Calculated properties

Formula  Space group  Theory  Result
Au4CaBa2Ge3  P-4m2  r2SCAN meta-GGA  reflectivity at 450 nm 53 %; reflectivity at 550 nm 55 %; reflectivity at 633 nm 53 %; reflectivity at 650 nm 52 %
Bi12Rh4Ca  Im-3  r2SCAN+rVV10  formation energy from the elements -0.27 eV atom⁻¹
RbFeSe2O8  P321  r2SCAN+U shifted to the HSE06 gap  lowest photon energy with direct absorption coefficient α_dir ≥ 1 μm⁻¹ 3.69 eV; calculated optical absorption onset relative to E_g 0.10 eV; lowest photon energy with direct absorption coefficient α_dir ≥ 10 μm⁻¹ 4.23 eV; absorption coefficient at 589 nm from direct transitions 0.00 per μm; theoretical maximum power conversion efficiency of a 0.5 μm thick solar cell from direct absorption 0.6 %
In5Pd2Mg5  C2/m  r2SCAN meta-GGA  real part ε_1 of the complex permittivity for 633 nm light -22; imaginary part of the dielectric function at 633 nm 20